## Mg2Si(110) [Fm-3m]/SrAl4O7(001) [C2/c]
r²SCAN+rVV10 results
interface separation energy: 1.56 J m⁻²
shortest nearest-neighbour distance across the interface: 2.00 angstrom
potential step due to the interface dipole: 0.987 eV

## MoS2(0001) [R3m]/KAgO(101) [I4/mmm]
r²SCAN+rVV10 results
interface separation energy: 0.261 J m⁻²
shortest nearest-neighbour distance across the interface: 3.00 angstrom
potential step due to the interface dipole: 1.89 eV

## MgBr2(0001) [P-3m1]/As2S3(010) [P21/c]
r²SCAN+rVV10 results
interface separation energy: 0.187 J m⁻²
shortest nearest-neighbour distance across the interface: 3.39 angstrom
potential step due to the interface dipole: -0.0651 eV

## KMgF3(110) [Pm-3m]/Gd2O3(110) [Ia-3]
r²SCAN+rVV10 results
interface separation energy: 1.01 J m⁻²
shortest nearest-neighbour distance across the interface: 2.27 angstrom
potential step due to the interface dipole: 0.0118 eV

## AlAs(110) [F-43m]/PbZrO3(001) [Pbam]
r²SCAN+rVV10 results
interface separation energy: 1.20 J m⁻²
shortest nearest-neighbour distance across the interface: 1.77 angstrom
potential step due to the interface dipole: 2.42 eV

## SrF2(111) [Fm-3m]/CsPbF3(100) [Pm-3m]
r²SCAN+rVV10 results
interface separation energy: 0.417 J m⁻²
shortest nearest-neighbour distance across the interface: 2.54 angstrom
potential step due to the interface dipole: 1.60 eV

## TiB2(10-11) [P6/mmm]/Ni3Ge(111) [Pm-3m]
r²SCAN+rVV10 results
interface separation energy: 3.99 J m⁻²
shortest nearest-neighbour distance across the interface: 2.05 angstrom
work function difference (TiB2 minus Ni3Ge): -0.453 eV

## CuCl(110) [F-43m]/Ga2Se3(010) [Cc]
r²SCAN+rVV10 results
interface separation energy: 0.828 J m⁻²
shortest nearest-neighbour distance across the interface: 2.22 angstrom
potential step due to the interface dipole: 0.544 eV

## HfC(001) (rock salt type)–Ta(110) interface
r²SCAN+rVV10 results
work of interfacial separation per unit area: 3.43 J m⁻²
adhesion work (no more than twice the surface energy of the metal): 3.43 J m⁻²
wetting angle: 78.5 deg
equilibrium interface separation deq: 1.83 angstrom

## Ag(100) [Fm-3m]/ZrO2(110) [P21/c]
r²SCAN+rVV10 results
remark: this method failed a lab check: work of separation
interface separation energy: 0.930 J m⁻²

## PdSi(011) [Pnma]/Dy2O3(110) [Ia-3]
r²SCAN+rVV10 results
remark: this method failed a lab check: work of separation
interface separation energy: 1.63 J m⁻²

## RbF(100) [Fm-3m]/CuInSe2(110) [I-42d]
r²SCAN+rVV10 results
interface separation energy: 0.327 J m⁻²
shortest nearest-neighbour distance across the interface: 2.09 angstrom
potential step due to the interface dipole: -1.62 eV